DFT results

HCOOH* → HCOO* + H* on Mo(110) precovered with 5.3 Br/nm², supercell area of 1.12 nm² by rev-vdW-DF2 (remark: the layer rearranges into a higher form than its reference, and a lower one may exist) -> O-H separation at the saddle point for the dissociating bond 1.29 angstrom, imaginary frequency of the transition state (magnitude, rigid slab) 1164 cm-1, net Bader charge of the adsorbate at the transition state -0.47 e, zero-point energy contribution to the forward activation barrier -0.16 eV
the reaction CH3OH* + F* → CH3O* + HF* on Ru(0001) by rev-vdW-DF2 -> O-H separation at the saddle point for the dissociating bond 2.09 angstrom, H–F distance in the transition state, forming bond 0.95 angstrom, imaginary frequency of the transition state (magnitude, rigid slab) 233 cm-1, net Bader charge of the adsorbate at the transition state -0.55 e, zero-point energy contribution to the forward activation barrier -0.07 eV
HCOOH(ads) → HCOO(ads) + H(ads) on Rh(111) at a CO precoverage of 6.0 nm⁻², supercell area of 1.01 nm² by rev-vdW-DF2 -> O-H separation at the saddle point for the dissociating bond 1.38 angstrom, imaginary frequency of the transition state (magnitude, rigid slab) 809 cm-1, net Bader charge of the adsorbate at the transition state -0.20 e, zero-point energy contribution to the forward activation barrier -0.22 eV